- triclinic C4H5N3S (P-1): r²SCAN+rVV10 C 2p orbital occupancy per atom 2.5, C 2p-band center vs. VBM (occupied states) -5.10 eV, H 1s orbital occupancy per atom 0.7, H 1s-band center vs. VBM (occupied states) -5.81 eV, N 2p orbital occupancy per atom 3.7, N 2p-band center vs. VBM (occupied states) -3.82 eV
- rhombohedral LaCo2Cu (R-3m): r2SCAN mean-field ordering temperature 1360 K, Curie–Weiss temperature 1290 K
- cubic CaLaRh4 (F-43m): r2SCAN La 5d orbital occupancy per atom 2.3, centre of gravity of the occupied La 5d states with respect to the Fermi energy -2.38 eV, La 4f orbital occupancy per atom 0.2, centre of gravity of the occupied La 4f states with respect to the Fermi energy -1.63 eV, Rh 4d orbital occupancy per atom 8.3, centre of gravity of the occupied Rh 4d states with respect to the Fermi energy -2.17 eV
- orthorhombic HfTaNb14 (Cmmm): r2SCAN abs. cross section per particle volume (small sphere in water, 400–700 nm) 14 μm²/μm³, abs. cross section per particle volume (small sphere in water, 700–1350 nm) 3.8 μm²/μm³
- hexagonal MnRuIr6 (P-6m2), Mössbauer hyperfine parameters of 99Ru: r2SCAN Ru isomer shift relative to Ru metal -0.14 mm/s, Ru quadrupole coupling constant 0.04 mm/s, electric field gradient Vzz at Ru 0.50 ×10²¹ V/m², EFG asymmetry parameter η at the Ru site 0.19
- Ce2CuBr8 (P1): HSE06 theoretical lowest direct bandgap 2.07 eV
- trigonal ZnSnF6 (P-31c): r²SCAN shifted to the HSE06 gap RI at 589 nm (polarization ⊥ c) 1.48, refractive index for 589 nm light polarised parallel to the c-axis 1.49
- orthorhombic CaYCuS3 (Pnma): r2SCAN average QTAIM charge of Ca 1.53 e, average QTAIM charge of Y 2.03 e, average QTAIM charge of Cu 0.40 e, average QTAIM charge of S -1.32 e